DFT results

TaP (space group I41md), (100) surface, NbAs-type structure, 16.6 Å slab, relaxed in the 1×1 cell, a cut that shares one atomic plane's atoms between the two sides, with Ta and P outermost on both sides, on one of the slab's two faces, for the outermost P atom by DFT (r2SCAN) (remark: r2SCAN probably overstates the clean faces' magnetism; the clean faces are a reconstruction, which may need heat to form) -> Δz from the ideal bulk site (positive outward, lowest of 2 distinct values) -0.19 Å, outward relaxation from the bulk-terminated position, larger of 2 distinct values -0.09 Å, lateral shift from the ideal bulk position, minimum of 2 distinct values 1.76 Å, in-plane shift from the bulk-terminated position, upper of its 2 distinct values 1.83 Å, Bader charge (lower of 2 distinct values) -1.10 e, q_Bader (higher of 2 distinct values) -0.97 e
AuSn (space group P63/mmc), (0001) surface, NiAs-type structure, 16.8 Å slab, relaxed in the 1×1 cell, cut between atomic planes 1.40 Å apart, with Sn outermost on one side and Au on the other, on the side cut with Au outermost, for the outermost Sn atom by DFT (r2SCAN) (remark: the clean faces are a reconstruction, which may need heat to form) -> outward displacement from the ideal bulk position 0.85 Å, in-plane shift Δr∥ from the bulk lattice site 0.00 Å, q_Bader 0.74 e, minimum Sn-Au distance 2.657 Å
Pd2Al3 (space group P-3m1, trigonal), (01-12) surface, D5₁₃, relaxed (1×1) slab of 16.9 Å, cleavage between layers spaced 1.93 Å, both faces terminated by Pd and Al, the Pd lying 0.20 Å under the top atom by DFT (r2SCAN) (remark: the indices depend on the axes' setting, which may be turned 180° about c from the usual one) -> outward displacement from the ideal bulk position -0.10 Å, in-plane shift Δr∥ from the bulk lattice site 0.08 Å, q_Bader -2.46 e, minimum Pd-Al distance 2.498 Å
rhenium (Re) (space group P63/mmc, hexagonal), (10-11) surface, 16.8 Å thick slab, relaxed (1×1) surface cell, cleaved between planes 1.75 Å apart, topmost Re atom by DFT (r2SCAN) (remark: in r2SCAN the structure is unstable, or nearly so, even before it's strained) -> outward displacement from the ideal bulk position -0.07 Å, in-plane shift Δr∥ from the bulk lattice site 0.05 Å, q_Bader -0.09 e, shortest Re-Re interatomic distance 2.601 Å
wolfram (W) (space group Im-3m, cubic), [0-11] step (for a miscut toward (100)) on the (211) surface, 10-fold coordinated W atom (neighbors within 3.28 Å) on the stepped (411) surface with 4.6 Å wide terraces and unreconstructed single-layer steps by DFT (PBEsol) -> atomic shift from the bulk-truncated position perpendicular to the vicinal plane (positive toward the vacuum) -0.09 Å, average relative bond-length change Δd/d_bulk -1.4 %, centroid of the occupied d-projected DOS with respect to EF -2.36 eV
molybdenum (Mo) (space group Im-3m, cubic), kink in a step parallel to the [-111] direction on the (211) facet, Mo atom with coordination number 7 (cutoff 3.25 Å) on the unreconstructed (15 5 8) vicinal surface, kink spacing 8.1 Å, terrace width 10.6 Å by DFT (PBEsol) -> atomic shift from the bulk-truncated position perpendicular to the vicinal plane (positive toward the vacuum) -0.23 Å, average relative bond-length change Δd/d_bulk -3.8 %, centroid of the occupied d-projected DOS with respect to EF -2.12 eV
RuAl (space group Pm-3m), kink in the step along [1-11] on the (110) surface, unreconstructed, from the vicinal (10 7 -2) surface with kinks 12.0 Å apart and terraces 8.9 Å wide, the sort of kink that has 0.5 fewer Al atoms than the crystal and its terraces would have, mean over the Ru atoms with 12 neighbours within 3.09 Å by DFT (PBEsol) -> atomic shift from the bulk-truncated position perpendicular to the vicinal plane (positive toward the vacuum) 0.12 Å, average relative bond-length change Δd/d_bulk 0.4 %, centroid of the occupied d-projected DOS with respect to EF -2.12 eV
nickel disilicide (NiSi2), [11-2]-oriented open step edge on the (111) face, CaF2 type, unreconstructed, intact Si-Ni-Si terrace layer, step height 1 layer, vicinal plane (597), terrace width 13.3 Å, 3rd lowest-energy edge (PBEsol, midpoint μ), min. CN = 4 at Ni, ΔN_Si = −1 per period vs. bulk + terraces, for Ni with CN = 6 (r_cut = 2.80 Å) by DFT (PBEsol) -> atomic shift from the bulk-truncated position perpendicular to the vicinal plane (positive toward the vacuum) -0.13 Å, average relative bond-length change Δd/d_bulk -1.9 %, centroid of the occupied d-projected DOS with respect to EF -2.92 eV
carborundum (SiC) (space group P63mc, hexagonal), (11-20) surface, 4H polytype, 15.4 Å slab, relaxed in the 1×1 cell, cut between atomic planes 1.54 Å apart, with Si and C outermost on both sides, for the C atom 0.10 Å below the outermost atom by DFT (r2SCAN) -> outward displacement from the ideal bulk position -0.07 Å, in-plane shift Δr∥ from the bulk lattice site 0.08 Å, q_Bader -2.62 e, minimum C-Si distance 1.748 Å
elemental rhodium (Rh) (space group Fm-3m, cubic), kink in a step parallel to the [1-10] direction on the (110) facet, no reconstruction, (10 11 -2) vicinal surface with 9.9 Å wide terraces and a kink-kink distance of 10.7 Å, average for 9-fold coordinated Rh atoms (neighbors within 3.20 Å) by DFT (PBEsol) -> atomic shift from the bulk-truncated position perpendicular to the vicinal plane (positive toward the vacuum) -0.05 Å, average relative bond-length change Δd/d_bulk -1.2 %, centroid of the occupied d-projected DOS with respect to EF -2.67 eV
Ni2Al3 (space group P-3m1, trigonal), (10-10) surface, D5₁₃, relaxed 1×1 cell, 17.3 Å non-symmetric slab, cut between layers 1.16 Å apart, Al-terminated bottom and Ni/Al-terminated top, top (Ni/Al) surface, Al located 0.03 Å under the topmost atom by DFT (r2SCAN) -> outward displacement from the ideal bulk position -0.17 Å, in-plane shift Δr∥ from the bulk lattice site 0.01 Å, q_Bader 1.44 e, minimum Al-Ni distance 2.424 Å
tungsten silicide (WSi2), [3-31] step on the (110) surface, C11b structure, unreconstructed, monolayer step, vicinal (5 4 -3) surface with 10.2 Å terraces, W site with 9 neighbours within 3.13 Å by DFT (PBEsol) -> atomic shift from the bulk-truncated position perpendicular to the vicinal plane (positive toward the vacuum) -0.02 Å, average relative bond-length change Δd/d_bulk -0.2 %, centroid of the occupied d-projected DOS with respect to EF -2.62 eV